Simulation summary

HISS predicts that Sn on Si's site near the interface of pseudomorphic Si0.75Ge0.25 on Si(001) (2.1 Å into the Si0.75Ge0.25 from interface 1, at a site bonded to 4 Si) (remark: one site in one model; shallow levels aren't counted) has a stable charge across the gap of Si0.75Ge0.25 of 0.00 e.

HISS gives Cu_i near the SiO2/Si0.75Ge0.25(001) interface, Si0.75Ge0.25 strained to Si (2.3 Å into the Si0.75Ge0.25 from interface 2, bonded to 1 Ge + 5 Si at charge +1) (remark: one site in one model; shallow levels aren't counted) a stable charge across the gap of Si0.75Ge0.25 of 1 e.

TASK predicts that an O vacancy near the interface of HfO2/SiO2 on Si0.75Ge0.25(001) strained to Si (2.8 Å into the amorphous SiO2 from interface 1, the upper (001) face of Si0.75Ge0.25 against SiO2, at a site bonded to 2 Si) (remark: one site in one model; shallow levels aren't counted) has a stable charge across the gap of Si0.75Ge0.25 of 0.00 e.